Simulation summary

compound & space group & case & functional & remark & m$_{e}$* [m₀] \\
\hline
cubic CsCdCl3 & Pm-3m & - & optB88-vdW & - & 0.24 \\
cubic perovskite F$_{3}$RbZn & - & +1% biaxial strain parallel to (110) & DFT-r2SCAN & - & 0.44 \\
GaAl4P5 & Imm2 & - & DFT (LDA) & doubtful & 0.32 \\
rutile FeF2 & P42/mnm & - & DFT-PBE & not the ground state; doubtful: the gap is so narrow that the bands may be inverted & 5.41 \\